[r²SCAN+rVV10] monoclinic Gd2EuTe4 (space group P2/m): magnetisation = 0.98 T, spin polarisation at Fermi level = 100 %